DFT results

rev-vdW-DF2//r2SCAN+rVV10 gives Sn(NEtMe)4 adsorbed on α-cristobalite SiO2(101) with 4.9 single silanols per nm² (0.61 intact molecules per nm²) (remark: the same calculation in r2SCAN+rVV10 missed its lab check) an energy of adsorption, negative when adsorption is favorable of -1.37 eV. r2SCAN+rVV10 predicts that SiH2(NHtBu)2 adsorbed on hydroxylated α-Al2O3(0001), with 15.3 bridging OH per nm² (coverage 0.73 per nm², intact) (remark: not checked against measurements) has an energy of adsorption, negative when adsorption is favorable of -0.99 eV. optB88-vdW//rev-vdW-DF2 predicts that CH3F on Si-terminated NiSi2(111) (remark: the same calculation in rev-vdW-DF2 missed its lab check) has an E_ad (negative = bound) of -0.21 eV and an energy of formation from CH4(g), HF(g) and H2(g) of 0.86 eV. r2SCAN+rVV10 predicts that CH3F on a (2×2)-O overlayer at hcp hollows on Ru(0001), θ_O = 1/4 ML (0.99 intact molecules per nm²) (remark: not checked against measurements) has an energy of adsorption, negative when adsorption is favorable of -0.62 eV. RPA+rSE@PBEsol//r2SCAN+rVV10 predicts that Mo(CO)6 adsorbed on amorphous HfO2 with 6.7 OH per nm² (coverage 0.84 per nm², intact) (remark: not checked against measurements; one small patch, and a learned potential made the glass) has an energy of adsorption, negative when adsorption is favorable of -0.73 eV. RPBE-D3//r2SCAN+rVV10 predicts that SF6 adsorbed on a free monolayer of MoS2 (coverage 0.72 per nm², intact) (remark: not checked against measurements) has an energy of adsorption, negative when adsorption is favorable of -0.20 eV. HSE06-D3//r2SCAN+rVV10 predicts that HCOOH adsorbed on amorphous Si2N2O with 1.7 NH2, 3.4 OH and 3.4 NH per nm² (coverage 0.85 per nm², intact) (remark: not checked against measurements; one small patch, and a learned potential made the glass; the surface is metastable, as it has a lower form) has an energy of adsorption, negative when adsorption is favorable of -0.93 eV. RPBE-D3//r2SCAN+rVV10 predicts that BuNH2 adsorbed on Si(100)-(2×1), with one OH and one H on each dimer, and every OH on the same side of the row (0.85 intact molecules per nm²) (remark: not checked against measurements) has an energy of adsorption, negative when adsorption is favorable of -0.89 eV. vdW-DF2 predicts that SiH3(NEt2) adsorbed on bare NiAl(110) (1.08 intact molecules per nm²) (remark: the same calculation in r2SCAN+rVV10 missed its lab check) has an energy of adsorption, negative when adsorption is favorable of -0.25 eV. r2SCAN+rVV10 predicts that dicobalt hexacarbonyl tert-butylacetylene adsorbed on β-Si3N4(0001) with 6.0 F and 6.0 NH per nm² (coverage 0.67 per nm², intact) (remark: not checked against measurements) has an energy of adsorption, negative when adsorption is favorable of -0.91 eV. r2SCAN+rVV10 gives trimethylaluminum (TMA) adsorbed on clean Cu2O(111) (0.81 intact molecules per nm²) (remark: not checked against measurements; counts from the monomer, though the vapour can be largely dimers; at best metastable, as a reacted form is lower in r2SCAN+rVV10) an energy of adsorption, negative when adsorption is favorable of -2.42 eV. rev-vdW-DF2//r2SCAN+rVV10 gives CoCp(CO)2 adsorbed on hydroxylated anatase TiO2(001), with 4.7 terminal OH per nm² (coverage 0.78 per nm², intact) (remark: not checked against measurements; the real surface's reconstruction is left out) an energy of adsorption, negative when adsorption is favorable of -0.64 eV.